Calculated properties

Calculations on InPtPd₂ in P4/mmm, #123 with PBEsol yield a Debye temperature ΘD from the average sound velocity of 274.9 K.
With SCAN0, we obtain for ordered InGaS₂.₅Se₀.₅ in C2, #5 (-3% uniaxial strain along [100]) a calculated lowest direct bandgap of 2.126 eV.
Calculations on ordered Rb₀.₅Cs₀.₅PbAs in C2/m, #12 with LDA yield a bulk modulus B0 of 30 GPa.
Calculations on α-Sr₂VO₄ (+2.4% biaxial strain in the (100) plane, other dimensions held) with r2SCAN+D3(BJ)-ATM yield a net magnetic moment μ of 0.14 μ_B/atom.